According to GGA-PBEsol, a Sn(Sb) center in Fr3K2AgSb2 (R-3m) (1 in 8) has a M_tot per cell of 1 μ_B and a largest on-site spin moment of 0.227 μ_B.
At the HSE06 hybrid DFT level, a neutral V(As) center (site 8 of 8) in Ga3Al5As8 (Pm) (32-atom cell, from the pure elements) (remark: doubtful: it includes the strain energy of another functional's geometry) shows a defect formation energy of 4.07 eV.
At the revTPSS level, O substituting for N in Ni3ZnN (Pm-3m) (1 in 8) (remark: doubtful: it includes the strain energy of another functional's geometry) shows a substitutional energy of -0.60 eV.
At the r2SCAN meta-GGA level, a neutral V(P) center (next to 3 Cu) in Sr2CoCuP2 (P-6m2) (24-atom cell) shows an electronic density of states near the Fermi level (within about 0.4 eV) of 0.477 states/eV per atom, a spin polarization near E_F of -51.39 % and a largest on-site spin moment of 1.373 μ_B.
According to HISS, the (11-20) surface of CsRbCd2P2 (P-3m1) (4.4 Å film) has a calculated direct band gap of 1.707 eV.
According to HSE06 hybrid DFT, the (110) face of Mg2Y3Au2AgIn (Amm2) (7.7 Å film) has a calculated energy gap of 0.00 eV.
According to HSE06 hybrid DFT, the (11-20) face of ZnIn4P4S (R3m) (4.1 Å film) has an electron affinity (EA) of 3.40 eV.
According to r2SCAN+SOC, the (101) face of Mg2Au3Bi (P4/mmm) (9.5 Å film) (remark: doubtful: it includes the strain energy of another functional's geometry) has a surface energy γ of 0.89 J m⁻².
At the r2SCAN meta-GGA level, In3GaTeSeS2 (Pm) (remark: doubtful: it relaxed to a cell whose proportions differ from the given one's by over 8%) shows an E_form of -0.57 eV atom⁻¹.
According to BEEF-vdW, BaMg6Zn4 (P-6m2) has a volume per atom of 22.6 Å^3/atom.
At the GGA-PBEsol level, Mg5TiIr6 (Immm) shows a volume per atom of 14.6 Å^3/atom.
According to DFT-LDA, In substituting for Ti (site 2 of 2) in ZnPbTi4N2 (P-6m2) (1 in 16) has an electronic density of states near the Fermi level (within about 0.4 eV) of 0.574 states/eV per atom.